| crystal | space group | system | method | density of states within about 0.2 eV of the Fermi level [states/eV per atom] |
|---|---|---|---|---|
| In2CoNiSb2 | R3m | (11-20) surface, 4.3 Å film | DFT (PBEsol) | 0.722 |
| orthorhombic V3Cu | Cmmm, no. 65 | (100) slab, 9.2 Å thick film | hybrid DFT (HSE06) | 0.548 |